First-principles data

According to LDA, wurtzite Al0.67Sc0.33N with 16.7% B on the cation sublattice ((0001) growth plane, 0% biaxial strain, one quasi-random Al24Sc16B8N48 simulation cell, free of domain walls) (remark: not checked against measurements) has a C11 of 291 GPa, a C12 of 159 GPa, a C13 of 134 GPa, a C33 of 187 GPa and a C44 of 97 GPa. At the r2SCAN+rVV10 level, wurtzite GaN co-doped with Zn (8.33% of cation sites) and Ta (4.17% of cation sites) (cell and ions relaxed to zero stress, one Ga42Zn4Ta2N48 SQS cell, single ferroelectric domain) (remark: not checked against measurements) shows a C11 of 341 GPa, a C12 of 135 GPa, a C13 of 104 GPa, a C33 of 370 GPa and a C44 of 89 GPa. According to PBEsol, the polar Pca2₁ phase of HfO2 with 3.12 cat.% Mg and compensating vacancies on 1.56% of O sites (one Hf31MgO63 quasi-random supercell as a single-domain (111) film, equibiaxial strain of -1%, Voigt axes set with 1 on the long axis and 3 on the polarization vector counted from the fluorite structure) (remark: not checked against measurements) has a C11 of 398 GPa, a C22 of 393 GPa, a C33 of 388 GPa, a C23 of 134 GPa, a C13 of 126 GPa and a C12 of 159 GPa. At the HSE06 level, wurtzite GaN with Dy on 33.3% of the cation sites (stress-free, one quasi-random Ga32Dy16N48 cell, single domain) (remark: not checked against measurements) shows a C11 of 239 GPa, a C12 of 123 GPa, a C13 of 115 GPa, a C33 of 221 GPa and a C44 of 65 GPa. At the PBEsol level, wurtzite AlN with Zn on 4.17% of the cation sites and Ge on 4.17% of the cation sites (stress-free, one quasi-random Al44Zn2Ge2N48 cell, single domain) (remark: not checked against measurements) shows a C11 of 370 GPa, a C12 of 134 GPa, a C13 of 105 GPa, a C33 of 355 GPa and a C44 of 107 GPa. According to HSE06, wurtzite AlN with 16.7% Dy on the cation sublattice (cell and ions relaxed to zero stress, one Al40Dy8N48 SQS cell, single ferroelectric domain) (remark: not checked against measurements) has a C11 of 318 GPa, a C12 of 137 GPa, a C13 of 118 GPa, a C33 of 293 GPa and a C44 of 96 GPa. At the LDA level, wurtzite GaN with Ge on 12.5% of the cation sites and compensating vacancies on 4.17% of the cation sites (stress-free, one quasi-random Ga40Ge6N48 cell, single domain) (remark: not checked against measurements) shows a C11 of 337 GPa, a C12 of 124 GPa, a C13 of 91 GPa, a C33 of 373 GPa and a C44 of 90 GPa. At the PBEsol level, HfO2 (polar orthorhombic, No. 29) doped with La and Ta on 6.25% and 6.25% of the cation sites respectively (one Hf28La2Ta2O64 quasi-random supercell as a single-domain (001) film, equibiaxial strain of +2%, Voigt axes set with 1 on the long axis and 3 on the polarization vector counted from the fluorite structure) (remark: not checked against measurements) shows a C11 of 203 GPa, a C22 of 344 GPa, a C33 of 331 GPa, a C23 of 105 GPa, a C13 of 58 GPa and a C12 of 62 GPa. At the PBEsol level, wurtzite AlN with Sc on 33.3% of the cation sites ((0001) film at -1% biaxial strain, one quasi-random Al32Sc16N48 cell, single domain) (remark: not checked against measurements) shows a C11 of 304 GPa, a C12 of 154 GPa, a C13 of 134 GPa, a C33 of 213 GPa and a C44 of 90 GPa. According to HSE06, wurtzite-type GaN doped with beryllium on 2.08% of the cation sites and oxygen on 2.08% of the anion sites (cell and ions relaxed to zero stress, one Ga47BeN47O SQS cell, single ferroelectric domain) (remark: not checked against measurements) has a C11 of 358 GPa, a C12 of 129 GPa, a C13 of 95 GPa, a C33 of 399 GPa and a C44 of 99 GPa. At the PBEsol level, wurtzite GaN with 41.7% Gd on the cation sublattice (cell and ions relaxed to zero stress, one Ga28Gd20N48 SQS cell, single ferroelectric domain) (remark: not checked against measurements) shows a C11 of 196 GPa, a C12 of 110 GPa, a C13 of 111 GPa, a C33 of 187 GPa and a C44 of 49 GPa. According to PBEsol, the polar Pca2₁ phase of Hf0.5Zr0.5O2 with 12.5 cat.% Gd and compensating vacancies on 3.12% of O sites (one Hf14Zr14Gd4O62 quasi-random supercell as a single-domain (111) film, equibiaxial strain of 0%, Voigt axes set with 1 on the long axis and 3 on the polarization vector counted from the fluorite structure) (remark: not checked against measurements) has a C11 of 315 GPa, a C22 of 362 GPa, a C33 of 365 GPa, a C23 of 129 GPa, a C13 of 112 GPa and a C12 of 137 GPa.